Calculated properties

tetragonal AuIn (space group I41/amd) by DFT-PBEsol => lowest optical phonon at the zone centre (negative if imaginary) 38.53 cm⁻¹
YPt3B2 (space group P6/mmm) by r2SCAN+SOC => density of states within about 0.2 eV of the Fermi level 0.548 states/eV per atom
MgMo2Au3 (space group P4/mmm) by DFT-HSE06 => volume 16.3 Å³ per atom
cubic Nb3Pd (space group Pm-3n) by LAK => density of states within about 0.2 eV of the Fermi level 1.100 states/eV per atom
tetragonal WIr2Ni (space group I4/mmm) by DFT-r2SCAN => energy of formation -0.25 eV per atom
monoclinic Ca2FeN2 (space group C2/m) by SOGGA (remark: not the ground state) => energy of formation -0.78 eV per atom
monoclinic InGaAlAs3 (space group Cm) by GFN1-xTB (tight binding) => shear modulus (Hill average) 19.58 GPa, Young's modulus (Hill average) 53.01 GPa, Poisson's ratio (Hill average) 0.354, Vickers hardness (empirical estimate) 2.956 GPa, longitudinal speed of sound in a polycrystal 4.108 km/s, transverse speed of sound in a polycrystal 1.954 km/s
Ga2SeS (space group P3m1), +0.5% uniaxial strain along [1-100] by r2SCAN+D3(BJ) => lattice constant a 3.681 Å, lattice constant c 15.77 Å, density 4.511 g/cm³, mean distance to the nearest neighbour 2.393 Å, shortest distance from Ga to its first shell of neighbours 2.354 Å, longest distance from Ga to its first shell of neighbours 2.435 Å